r2SCAN run on amorphous In-Ga-Zn oxide (In:Ga:Zn = 1:1:2), Zn atom (bonded to 4 O at 1.94 to 2.02 Å) (the higher in coupling of 2 such), defect-free, quenched sample 1 (remark: such values missed their lab check; a learned potential made the glass) finished: zinc-67 quadrupolar coupling C_Q = 22.1 MHz, asymmetry η_Q of the quadrupole coupling tensor = 0.66
HSE06 on r2SCAN geometries run on amorphous In-Ga-Zn oxide (In:Ga:Zn = 5:1:6), Zn atom (bonded to 4 O; 3.00 Å from the defect) at interstitial H (charge +1; as a hydroxyl; nearest metals Zn at 2.2 Å, Zn at 2.3 Å, Zn at 2.4 Å, In at 2.8 Å and In at 2.9 Å) (remark: such values missed their lab check; a learned potential made the glass) finished: zinc-67 quadrupolar coupling C_Q = 13.3 MHz
r2SCAN run on low-density amorphous InGaZnO4 (5.53 g/cm³), Zn atom (bonded to 5 O at 1.92 to 2.23 Å), quenched sample no. 2, free of defects (remark: such values missed their lab check; a learned potential made the glass) finished: zinc-67 quadrupolar coupling C_Q = -27.9 MHz, asymmetry η_Q of the quadrupole coupling tensor = 0.87
LAK on r2SCAN geometries run on amorphous In-Ga-Zn oxide (In:Ga:Zn = 1:3:6), Zn atom (bonded to 4 O; 2.97 Å from the defect) at an O vacancy holding two H (charge +2; as one H on metal and a hydroxyl; the missing O was bonded to 1 In, 1 Ga and 2 Zn; nearest metals Ga at 1.9 Å, Zn at 2.0 Å, Zn at 2.2 Å, In at 3.1 Å and Ga at 3.5 Å) (remark: such values missed their lab check; a learned potential made the glass; the sign means little, as η is near 1) finished: zinc-67 quadrupolar coupling C_Q = 27.9 MHz
r2SCAN run on amorphous indium gallium zinc oxide with an atomic ratio of In:Ga:Zn = 3:1:2, Zn atom (bonded to 4 O at 1.91 to 2.12 Å), quenched sample no. 7, free of defects (remark: such values missed their lab check; a learned potential made the glass) finished: zinc-67 quadrupolar coupling C_Q = 27.9 MHz, asymmetry η_Q of the quadrupole coupling tensor = 0.47
LAK on r2SCAN geometries run on amorphous indium gallium zinc oxide with an atomic ratio of In:Ga:Zn = 4:2:3, Zn atom (bonded to 4 O; to 5 O without the defect; 2.73 Å from the defect) at an O vacancy (charge 0; the missing O was bonded to 1 In, 1 Ga and 1 Zn; nearest metals In at 1.4 Å, Zn at 1.9 Å, Zn at 2.7 Å, Ga at 3.1 Å and In at 3.4 Å) (remark: such values missed their lab check; a learned potential made the glass) finished: zinc-67 quadrupolar coupling C_Q = 40.9 MHz
r2SCAN run on amorphous In-Ga-Zn oxide (In:Ga:Zn = 2:1:1), Zn atom (bonded to 4 O; 3.30 Å from the defect) at an O vacancy holding two H (charge 0; as two H on metals; the missing O was bonded to 1 In, 1 Ga and 2 Zn; nearest metals In at 1.9 Å, Ga at 2.0 Å, Zn at 2.1 Å, Zn at 2.2 Å and Zn at 3.6 Å) (remark: such values missed their lab check; a learned potential made the glass) finished: zinc-67 quadrupolar coupling C_Q = 17.6 MHz, asymmetry η_Q of the quadrupole coupling tensor = 0.77
r2SCAN run on amorphous indium gallium zinc oxide with an atomic ratio of In:Ga:Zn = 1:1:4, Zn atom (bonded to 4 O; 3.64 Å from the defect) at an O vacancy holding two H (charge +2; as one H on metal and a hydroxyl; the missing O was bonded to 2 Ga and 1 Zn; nearest metals Ga at 1.8 Å, Zn at 1.9 Å, Ga at 2.0 Å, Ga at 3.2 Å and Ga at 3.4 Å) (remark: such values missed their lab check; a learned potential made the glass) finished: zinc-67 quadrupolar coupling C_Q = -18.3 MHz, asymmetry η_Q of the quadrupole coupling tensor = 0.45